First-principles data

Within DFT-PBEsol, interfacial diffusion of C at the Rh(111)/TaN(0001) coincidence interface with N-terminated WC-type TaN (16:13 coincidence cell, rotation angle 13.9°, TaN strained by 1.5% and 1.5%) (remark: the same calculation in r2SCAN missed its lab check; an idealized interface) is found to have a ΔE_seg (reference: most stable solute site in bulk Rh, negative = segregation favored) of -0.18 eV.

Sn at the Σ7(321)[-111] symmetric tilt GB in fcc Rh (with 1.23 solute atoms per square nanometre) was studied in DFT-PBEsol (remark: the same calculation in r2SCAN missed its lab check), where its E_seg at the most stable site (reference: most stable site in bulk Rh, negative = bound) equals -0.36 eV.

Within DFT-PBEsol, Al hopping along the Rh/TiN coincidence interface (Rh(111) ∥ TiN(111), Ti-terminated) (16:13 coincidence cell, rotation angle 13.9°, TiN strained by -0.4% and -0.4%) (remark: the same calculation in r2SCAN missed its lab check; an idealized interface; metastable, as the host can rebuild around the defect) is found to have a ΔE_seg (reference: most stable solute site in bulk Rh, negative = segregation favored) of -0.03 eV.